Computed values

We ran RPBE//r2SCAN+rVV10 on the etch step *AlBr2 + *Br → AlBr3(g) (the Al is an adatom, and takes Br from the terrace) on RuAl(110) with 4.0 bromine atoms per square nanometre on the terrace (1.00 nm² supercell) (remark: not checked against measurements; its electronic state is in doubt; r2SCAN+rVV10's magnetism here may be an artefact) and found that its activation energy is 0.20 eV, its reverse activation energy from the adsorbed products is -0.04 eV and its effective barrier including desorption, defined as the largest rise from any state to a later state is 1.04 eV.

We ran HSE06 on Sb substituting for Al (Sb_Al) in In₃AlAs₄ [#215] (atomically ordered alloy) (remark: a further charge may be stable) and found that its most positive stable charge state is 2 e and its lowest stable charge state is 0.00 e.